Calculated properties

compound	symmetry	case	functional	remark	result
the gas-phase protolysis W(CH3O)Cl4 + CH3OH → W(CH3O)2Cl3 + HCl	-	-	r2SCAN-D4//ωB97X-D3(BJ)	the same calculation in ωB97M-V missed its lab check on activation energies; the saddle lies below the separated products; strong spin-orbit coupling is left out	activation enthalpy at 298 K (from separated reactants, doublet path) -33.3 kJ/mol
the second transition state in the aqueous cleavage of the Si-O bond of Si(OSiH3)(OH)F-OSiH3 (a cluster model of SiO2) by HO2⁻ (keeping its O-O bond)	-	3 further explicit waters, etchant at 1 mol/L, associative path; at this point: Si-O breaks	ωB97M-V/SMD//B3LYP-D4	-	Si-O Wiberg bond order (bond to the leaving group) 0.16; intrinsic atomic orbital charge on the central Si 1.94 e; intrinsic atomic orbital charge on the leaving O -1.02 e
Ni₂Si	Pnma, #62	Cr diffusing by the vacancy mechanism, Ni-substitutional, in a pair with V_Ni, axes chosen so that c > a > b	optB86b-vdW on r2SCAN geometries	-	magnetic moment of Cr (at the transition state) 1.50 μB
amorphous In-Zn oxide (In:Zn = 1:1)	-	O atom (bonded to 1 In and 3 Zn; 3.61 Å from the defect) at interstitial H (charge -1; as a hydroxyl; nearest metals Zn at 2.5 Å, Zn at 2.6 Å, Zn at 2.7 Å, In at 2.9 Å and Zn at 3.2 Å)	LAK on r2SCAN geometries	such values missed their lab check; a learned potential made the glass; it may ionize in a larger cell; metals trap two of the electrons, and in HSE06 such forms are almost never as stable as charge +1	quadrupole coupling C_Q of ¹⁷O 3.16 MHz
SiH3CH3 adsorbed on Ni/Si-terminated NiSi(111) precovered with 1.9 Me-amd per nm²	-	1.54 nm² cell, Me-amd: N,N'-dimethylacetamidinate	rev-vdW-DF2	-	C-H bond length within the adsorbate 1.10 Å; C-Si bond length within the adsorbate 1.87 Å; Si-H bond length within the adsorbate 1.50 Å
In-Zn-O in the amorphous phase (In:Zn at. ratio 5:1)	-	In atom (neighbours O at 2.04, 2.08, 2.32, 2.38 and 2.52 Å; H at 1.87 Å; nearest metal In at 3.09 Å; 1.87 Å from the defect) at interstitial H (charge -1; as H on metal; nearest metals In at 1.9 Å, In at 1.9 Å, In at 2.3 Å, In at 3.0 Å and Zn at 3.6 Å)	HSE06 on r2SCAN geometries	such values missed their lab check, which had only other elements; a learned potential made the glass; usually not the lowest form at this charge	quadrupole coupling C_Q of ¹¹⁵In 293 MHz; field-gradient asymmetry η 0.18
clean W(110) surface	-	Cl atom (in Cl3W; bonded to W, and to W of the surface; one of 2 alike) of the adsorbed product of the step WCl4* → WCl3* + Cl* (earlier: WCl5 dissociates at its bond to Cl), adsorbed at an areal density of 0.88/nm²	r2SCAN ΔSCF on r2SCAN+rVV10 geometries	not checked against measurements; the product may have lower forms	core-level Cl 2p3/2 binding-energy shift (relative to Cl bonded to H in gaseous HCl, after adding the adsorbate-free surface's work function) -3.85 eV; initial-state part of the Cl 2p3/2 shift (relative to Cl bonded to H in gaseous HCl, after adding the adsorbate-free surface's work function) 0.43 eV; final-state (screening) part of the Cl 2p3/2 shift (relative to Cl bonded to H in gaseous HCl, after adding the adsorbate-free surface's work function) -4.28 eV
commensurately grown Si₀.₅Ge₀.₅ on the (001) surface of silicon	-	Ge atom (bonded to 2 Ge at 2.46 Å and 1 Si at 2.46 Å; 2.1 Å from the defect's centre; 4.7 Å into the Si0.5Ge0.5 from the interface) at a Si vacancy (charge -2; 3.5 Å into the Si0.5Ge0.5 from the interface) in a stack	r2SCAN ΔSCF on HSE06 geometries	atoms' shifts narrowly missed their lab check; one small model of the interface	core-level Ge 2p binding-energy shift (relative to the mean line inside the Si0.5Ge0.5 without the defect) -0.92 eV
Si(110)/SiO₂/HfO₂ stack	-	O atom (bonded to 2 Hf at 1.89 to 2.06 Å with an angle of 132°; 3.4 Å from the defect's centre; 3.2 Å into the amorphous HfO2 from the SiO2/HfO2 interface nearest the channel's lower face) at interstitial H (charge -1; 3.7 Å into the amorphous HfO2 from the SiO2/HfO2 interface nearest the channel's lower face) in a stack	r2SCAN ΔSCF on HSE06 geometries	atoms' shifts narrowly missed their lab check; one small model of the interface; includes a wider rearrangement of the stack; includes this model's interface dipole	core-level O 1s binding-energy shift (relative to the mean line inside the amorphous SiO2 on the channel's upper face without the defect) -2.81 eV
the reaction BH2OC(CH3)(CHC(CH3)(O))* → acac* + BH2* on Rh(100)	-	acac: acetylacetonate	harmonic transition-state theory on optB88-vdW//rev-vdW-DF2	the same calculation in rev-vdW-DF2 missed its lab check on barriers; further bonds break past the saddle	log10 of the backward rate constant in s⁻¹ (300 °C, per site at unit coverages) 2.3; log10 of the reaction probability per collision from the gas (300 °C) 0.0
ZrSiO₄ glass	-	one triplet O2 molecule	rev-vdW-DF2 on r2SCAN+rVV10 geometries	not checked against measurements; a learned potential made the glass; the search can miss sites where the gas takes an electron or reacts; in some cells a lower path may be missing	barrier to permeation (highest point of the easiest path through the glass, relative to the free gas, median over 5 cells) 2.09 eV; barrier to diffusion (highest point of the easiest path through the glass, relative to the lowest site, median over 5 cells) 1.81 eV
HCOOH* → HCOO* + H* on Mo(321) precovered with 1.2 C₆H₆/nm²	-	1.67 nm² of surface per periodic cell	optB88-vdW//rev-vdW-DF2	the same calculation in rev-vdW-DF2 missed its lab check on clean surfaces' barriers	activation barrier from the adsorbed reactant 0.52 eV; reverse activation barrier from the separately adsorbed products 2.06 eV
amorphous In-Ga-Zn oxide (In:Ga:Zn = 1:4:1)	-	O atom (bonded to 2 Ga and 1 Zn; 3.23 Å from the defect) at an O vacancy (charge +2; the missing O was bonded to 2 Ga and 1 Zn; nearest metals Ga at 2.3 Å, Zn at 2.4 Å, Ga at 2.6 Å, Ga at 3.5 Å and Ga at 3.6 Å)	LAK on r2SCAN geometries	such values missed their lab check; a learned potential made the glass	quadrupole coupling C_Q of ¹⁷O 5.48 MHz
BiSbTe3	P2/m	Cd on Bi's site, an ordered alloy	r2SCAN+rVV10 with HSE06 band edges + a hydrogenic model with r2SCAN's band mass	an unsure finite-size correction; spin-orbit coupling matters here, and is left out; this method missed its lab check	transition level above valence band (0/-1) 0.00 eV; transition level below conduction band (0/-1) 0.60 eV
zinc-blende GaSb	F4̄3m, #216	diffusion of the B_Ga-V_Ga complex, path: the lowest for long-range travel, charge -3	DFT (PBEsol)	not checked against measurements	migration barrier 2.33 eV; migration volume (positive if pressure raises the barrier) -1.2 Å³; slope of the migration barrier with tensile biaxial strain in the (001) plane (minimum over orientations) -47 meV/%; slope of the migration barrier with tensile biaxial strain in the (001) plane (maximum over orientations) 43 meV/%; slope of the migration barrier with tensile strain under uniaxial stress along [110] (minimum over orientations) -27 meV/%; slope of the migration barrier with tensile strain under uniaxial stress along [110] (maximum over orientations) 64 meV/%
Al/Cl co-substituted tetragonal ZrO₂ of space group P42/nmc, with Al on 3.12% of cation sites and Cl on 1.56% of anion sites	-	0 GPa, Zr₃₁AlO₆₃Cl quasirandom supercell, single configuration	DFT-LDA	the same calculation in r2SCAN+rVV10 missed its lab check	mean static permittivity (at fixed strain) 38.5; lowest principal static permittivity (at fixed strain) 20.6; middle principal static permittivity (at fixed strain) 46.8; highest principal static permittivity (at fixed strain) 48.1
amorphous 5:1:3 indium-gallium-zinc oxide	-	O atom (bonded to 3 In and 1 Zn at 1.91 to 2.38 Å), undefected host, quenched structure no. 5	LAK on r2SCAN geometries	such values missed their lab check; a learned potential made the glass	quadrupole coupling C_Q of ¹⁷O 1.65 MHz
beta-Si₃N₄	P6₃/m, #176	Mg-Hf pair (MgSi–HfSi), spin-polarized, total moment 1 μB at charge state -1 and 0 μB at charge state -2	DD-r2SCAN	such values missed their lab check	vertical emission energy if radiative (electron capture at charge -1) 3.90 eV; vertical photoionization energy (electron release from charge -2) 5.68 eV; vertical emission energy if radiative (hole capture at charge -2) 1.27 eV; vertical photoionization energy (hole release from charge -1) 3.05 eV
orthorhombic (Pca2_1) Hf₀.₅Zr₀.₅O₂(001) ferroelectric capacitor with W(110) electrodes at zero bias	-	8 cation planes, ordered cation sublattice, film's in-plane lattice imposed on bcc W, abrupt monodomain model, top interface with Y on all outermost cation sites and a deficit of 1/2 O per such site, P (from cubic fluorite) pointing toward the bottom interface	LDA on r2SCAN+rVV10 geometries	not checked against measurements	out-of-plane electric field in the film (negative if it opposes the polarization) -3.0 MV/cm
Ga-Zn-O in the amorphous phase (Ga:Zn at. ratio 5:1)	-	Zn atom (bonded to 4 O at 1.92 to 2.30 Å), undefected host, quenched structure no. 5	r2SCAN with semicore states	such values missed their lab check; a learned potential made the glass; the sign means little, as η is near 1	quadrupole coupling C_Q of ⁶⁷Zn -26.9 MHz
β-Ga₂O₃	-	Re-on-Ga substitution (ReGa), charge +3, spin 1/2, on the Ga site with 6 O at a mean 2.00 Å, about Cs symmetry, nucleus: Ga with 4 O at 1.81 to 1.94 Å, 3.53 Å from the atom with the most spin, mean of 2 alike	DD-PBE0 on HSE06 geometries	-	quadrupole coupling eQVzz/h of ⁶⁹Ga 32.6 MHz; net spin on the atom (in its Voronoi cell) 0.001 electrons
bare anatase TiO2(101)	-	reaction AlMe3 → AlMe2* + Me* (dissociative adsorption), 1.16 nm² cell	HSE06-D3(BJ)//r2SCAN+rVV10	r2SCAN+rVV10 missed its lab check on barriers	activation barrier (from the adsorbed state) 0.28 eV; transition-state energy (relative to the separated reactants) -1.49 eV; reverse barrier 0.44 eV
Al₃Ni₂	P3̄m1, #164	Fe diffusing by the vacancy mechanism, substitutional on the Ni site, paired with V_Ni	RPBE on r2SCAN geometries	the same calculation in r2SCAN missed its lab check; the whole cell distorts, so it may depend on the cell's size	activation energy of diffusion at a fixed vacancy concentration 2.33 eV
Fe segregant at the Ti-terminated Cu(111)/TiN(111) coincidence interface	-	solute coverage 1 atom per 0.66 nm², 4:3 coincidence cell, 30° rotation, TiN strained -2.4% and -2.4%	DFT (PBEsol)	the same calculation in r2SCAN missed its lab check; an idealized interface, with no sites tried inside the TiN; the conductor would break within itself first	Rice-Wang change in the work of separation per solute atom (negative if embrittling) (solute on the Cu fracture surface) 0.42 eV
MgO	Fm-3m	Sc on Mg's site next to a vacancy of Mg, charge +2, spin 3/2, about C2v symmetry, nucleus: Mg with 6 O at 2.03 to 2.20 Å, 4.78 Å from the atom with the most spin, mean of 2 alike	hybrid DFT (HSE06)	the isotropic part lacks core polarization	principal ²⁵Mg hyperfine value (smallest in size) 1.01 MHz; principal ²⁵Mg hyperfine value (middle in size) 1.69 MHz; principal ²⁵Mg hyperfine value (largest in size) 1.69 MHz
aqueous conversion of [Ce(C2H6O7P2)(H2O)6]⁺ (capped square antiprismatic, doublet, ligand bound by 1 alcohol OH and 2 phosphoryl O, protonated at coordinated alcohol O and phosphoryl O ×2) to [Ce(C2H6O7P2)(H2O)5]⁺ (capped trigonal prismatic, doublet, ligand bound by 2 phosphoryl O, protonated at alcohol O and phosphoryl O ×2)	-	balanced by liquid water; ligand, in any protonation state: 1-hydroxyethane-1,1-diphosphonate	PBE0-D3(BJ)/SMD//B3LYP-D4 with no outer waters	not checked against measurements	standard Gibbs energy change at 25 °C -7.4 kJ/mol
monoclinic HfO₂	-	N-Zr pair (Nᵢ–Zr_Hf), charge 0, spin 1/2, about C1 symmetry, nucleus: Zr with 7 O at 2.05 to 2.32 Å and 1 N at 2.73 Å, part of the defect, 2.73 Å from the atom with the most spin	hybrid DFT (HSE06)	this charge is never the stable one	quadrupole coupling eQVzz/h of ⁹¹Zr -40.7 MHz; field-gradient asymmetry η 0.55; net spin on the atom (in its Voronoi cell) 0.004 electrons; net s spin on the atom (in its PAW sphere) -0.001 electrons; net d spin on the atom (in its PAW sphere) 0.001 electrons; net f spin on the atom (in its PAW sphere) 0.001 electrons
PdCl₂ bulk phase	Pnnm	etch reaction PdCl2(s) + CF3COOH(g) → PdCl(CF3COO)(g) + HCl(g)	r2SCAN+rVV10	-	overall reaction energy per atom removed 3.12 eV
hexagonal La2O3	P-3m1	Y on La's site next to a vacancy of O, charge -1, spin 1/2, on the O site with 6 La at a mean 2.73 Å, about C1 symmetry, nucleus: La with 7 O at 2.35 to 2.83 Å, 3.84 Å from the atom with the most spin	DD-PBE0 on HSE06 geometries	this charge is never the stable one; the defect's images may have set the spin's place	net spin on the atom (in its Voronoi cell) 0.069 electrons
F* on Sc-terminated ScSi(010)	-	with c < a < b, 1.7 fluorine atoms per square nanometre, most stable binding site	BEEF-vdW on rescaled rev-vdW-DF2 geometries	the same calculation in rev-vdW-DF2 missed its lab check on pure metals	adsorption energy (F taken from gaseous HF minus ½ H2, negative if exothermic) -2.30 eV
adsorbed F atom on the Ru/Si-terminated RuSi(110) surface (CsCl-type lattice) pre-dosed with 3.1 Cl per nm²	-	0.97 nm² of surface per periodic cell	RPBE//rev-vdW-DF2	the same calculation in rev-vdW-DF2 missed its lab check on clean surfaces	adsorption energy (negative if bound) -4.27 eV; change in adsorption energy from the clean surface (positive if weaker) 0.04 eV
amorphous 10:1:1 indium-gallium-zinc oxide	-	In atom (with a share of the trapped electrons; neighbours O at 2.17, 2.21, 2.34, 2.51 and 2.58 Å; nearest metal In at 3.06 Å; 2.91 Å from the defect) at interstitial H (charge -1; as a hydroxyl; nearest metals In at 2.3 Å, Zn at 2.4 Å, In at 2.5 Å, In at 2.7 Å and In at 2.9 Å)	HSE06 ΔSCF on r2SCAN geometries	not checked against measurements; a learned potential made the glass; it may ionize in a larger cell; metals trap two of the electrons, and in HSE06 such forms are almost never as stable as charge +1; includes a lasting rearrangement of the glass; without the cell's charged background, about 0.2 eV higher per unit of positive charge	core-level In 3d binding-energy shift (relative to its element's mean in the defect-free film) -0.75 eV